Computed values

At the DFT-HSE06 level, Se at the Te position (Se(Te)) (4-fold site) in Sc3Te4 in P-1, no. 2 (1 in 20) shows a N(E) within ~0.4 eV of EF of 0.368 states/eV per atom. According to BLYP, Al3MgSr in I-4m2, no. 119 has a N(E) within ~0.4 eV of EF of 0.307 states/eV per atom. According to optB86b-vdW+SOC, Np2Se5 in P4_2/nmc, no. 137 has a N(E) within ~0.4 eV of EF of 1.519 states/eV per atom and a maximum magnitude of the site-projected orbital moment of 3.157 μ_B. At the BEEF-vdW level, a neutral Co-on-Fe antisite (Co(Fe)) (site 1 of 2) in Co2FeZr in C2/m, no. 12 (36-atom cell) shows a N(E) within ~0.4 eV of EF of 1.137 states/eV per atom, a spin polarization near the Fermi level of -43.67 %, a net magnetic moment of the simulation cell (spin only) of 34.12 μ_B and a maximum local spin moment of 2.359 μ_B. According to HSE12, D019 InNi3 has a N(E) within ~0.4 eV of EF of 0.273 states/eV per atom, a spin polarization near the Fermi level of -27.63 % and a maximum local spin moment of 0.738 μ_B. At the HISS level, a neutral missing Sb atom (v(Sb)) in Au2GeSb in R-3m, no. 166 (28-atom cell) (remark: doubtful: the cell's symmetry or starting geometry may have kept it from a lower structure) shows a N(E) within ~0.4 eV of EF of 0.417 states/eV per atom. At the DFT-HSE06 level, Ge2OSc4 in I4/mmm, no. 139 shows a N(E) within ~0.4 eV of EF of 0.632 states/eV per atom. According to DFT-r2SCAN, La2Pd6Zn in P-3m1, no. 164 has a N(E) within ~0.4 eV of EF of 0.237 states/eV per atom. At the r2SCAN+rVV10 level, Sn substituting for Al (next to 12 Al) in Cu2Al5 in R-3m (1 in 35) shows a N(E) within ~0.4 eV of EF of 0.332 states/eV per atom. According to vdW-DF-C09, IrAg2CuAl4 in P3m1 has a N(E) within ~0.4 eV of EF of 0.246 states/eV per atom. At the DFT-r2SCAN level, a neutral Pd-on-Ag antisite in Pd6NiAg in P4/mmm (32-atom cell) shows a N(E) within ~0.4 eV of EF of 1.081 states/eV per atom, a spin polarization near the Fermi level of -44.17 %, a net magnetic moment of the simulation cell (spin only) of 11.91 μ_B and a maximum local spin moment of 1.132 μ_B. At the vdW-DF3-opt1 level, a neutral N vacancy (site 1 of 6) in Zr2TiNb3N6 in P3m1 (48-atom cell) shows a N(E) within ~0.4 eV of EF of 0.381 states/eV per atom. At the DFT-PBEsol level, a neutral Ba vacancy in BaAu2GeSn in P4/nmm (30-atom cell) shows a N(E) within ~0.4 eV of EF of 0.460 states/eV per atom. According to DFT-HSE06, Fe substituting for Mn in MgMnSn4 in Fmmm (1 in 4) has a N(E) within ~0.4 eV of EF of 0.351 states/eV per atom, a spin polarization near the Fermi level of -5.54 %, a net magnetic moment of the simulation cell (spin only) of 0.835 μ_B and a maximum local spin moment of 3.749 μ_B. At the DFT-HSE06 level, a neutral missing Si atom (v(Si)) in Au2NpSi2 in I4/mmm, no. 139 (25-atom cell) shows a N(E) within ~0.4 eV of EF of 0.231 states/eV per atom, a spin polarization near the Fermi level of -2.06 %, a net magnetic moment of the simulation cell (spin only) of 20.05 μ_B and a maximum local spin moment of 3.760 μ_B. According to r2SCAN+rVV10, Cd substituting for Sc in Sc3TiN4 in Pm-3m (16.7% Cd) has a N(E) within ~0.4 eV of EF of 0.169 states/eV per atom. At the optPBE-vdW level, Au4InSn5 in C2/m shows a N(E) within ~0.4 eV of EF of 0.396 states/eV per atom. At the r2SCAN+D3(BJ)+SOC level, a neutral missing Ga atom (v(Ga)) in AlGa2Hf2 in P4/mbm, no. 127 (40-atom cell) shows a N(E) within ~0.4 eV of EF of 0.436 states/eV per atom. According to DFT-PBEsol, Al7La3Mg2 in R-3m, no. 166 has a N(E) within ~0.4 eV of EF of 0.449 states/eV per atom. At the r2SCAN+rVV10 level, a neutral missing Pt atom (v(Pt)) (site 2 of 4) in Ca2MgP3Pt7 in I-4m2, no. 119 (26-atom cell) shows a N(E) within ~0.4 eV of EF of 0.324 states/eV per atom. At the r2SCAN+SOC level, Si at the Sb position (Si(Sb)) in RuSb3Zr5 in P6_3/mcm, no. 193 (1 in 12) shows a N(E) within ~0.4 eV of EF of 0.644 states/eV per atom. According to DFT-PBEsol, a neutral missing Ni atom (v(Ni)) (site 2 of 3) in Ga3Ni4SiY2 in P-4m2, no. 115 (30-atom cell) has a N(E) within ~0.4 eV of EF of 0.599 states/eV per atom. According to r2SCAN+SOC, a neutral Ag-on-Mg antisite (12-fold site) in BaMg6Ag4 in P-6m2 (33-atom cell) has a N(E) within ~0.4 eV of EF of 0.501 states/eV per atom. According to MVS, Zr8C4N3O in R-3m has a N(E) within ~0.4 eV of EF of 0.252 states/eV per atom. According to PBEsol+U, Np4SO3 in Pm-3m (remark: doubtful) has a N(E) within ~0.4 eV of EF of 0.526 states/eV per atom and a spin polarization near the Fermi level of 28.90 %. According to DFT-HSE06, Au at the Ir position (Au(Ir)) in CaIr4Zn8 in I4/mmm, no. 139 (6.25% Au) has a N(E) within ~0.4 eV of EF of 0.275 states/eV per atom. At the DFT-HSE06 level, MgCu2Zn10 in P-1 shows a N(E) within ~0.4 eV of EF of 0.236 states/eV per atom. According to DFT-r2SCAN, La at the Ti position (La(Ti)) (15-fold site) in Ge3Ti5 in P6_3/mcm, no. 193 (1 in 20) has a N(E) within ~0.4 eV of EF of 0.722 states/eV per atom. According to GAM, Ta5Si3 in Fmmm has a N(E) within ~0.4 eV of EF of 0.378 states/eV per atom. According to DFT-r2SCAN, CoCsS2 in Immm, no. 71 has a N(E) within ~0.4 eV of EF of 0.377 states/eV per atom, a spin polarization near the Fermi level of 47.64 % and a maximum local spin moment of 2.539 μ_B. According to DFT-HSE06, Ga substituting for Al in Mg3ZnAl3 in P63/m (1 in 12) (remark: doubtful) has a N(E) within ~0.4 eV of EF of 0.327 states/eV per atom. At the DFT-HSE06 level, a neutral Br-on-Mo antisite (Br(Mo)) in BrMo3S3 in R-3, no. 148 (28-atom cell) shows a N(E) within ~0.4 eV of EF of 0.276 states/eV per atom.